Task: estimate the HSE06 on r2SCAN+rVV10 geometries result for a free-standing (101) film of 2 cation layers cut from tetragonal (P42/nmc) Hf0.5Zr0.5O2 (indexed on a 3.6 × 3.6 × 5.2 Å cell, Hf and Zr in alternate planes, with 4 H2O taken up on each face per 45 Å² cell) (remark: not checked against measurements).
Answer: excess energy over the bulk monoclinic (P21/c) polymorph and free H2O molecules at 0 K -28.6 meV per cation and bulk energy of the parent phase with respect to monoclinic P21/c bulk 124.8 meV per cation

Q: What does r2SCAN on r2SCAN+rVV10 geometries give for a vacuum-separated ZrO2 (001) slab containing 6 cation layers and constructed from the monoclinic structure (space group P21/c) (H2O coverage of 1 per 27 Å² on each side) (remark: not checked against measurements)?
A: The excess energy over the bulk monoclinic (P21/c) polymorph and free H2O molecules at 0 K is 114.1 meV per cation.

Task: estimate the one-shot HSE06 on r2SCAN+rVV10 orbitals and geometries result for a freestanding (112)-oriented tetragonal HfO2 (P42/nmc) thin film with a thickness of 8 cation layers (reference cell for hkl: 3.6 × 3.6 × 5.2 Å, adsorbate loading per face: 2 H2O per 36 Å²) (remark: not checked against measurements; it may have no barrier to the lower form; only metastable).
Answer: excess energy over the bulk monoclinic (P21/c) polymorph and free H2O molecules at 0 K 223.5 meV per cation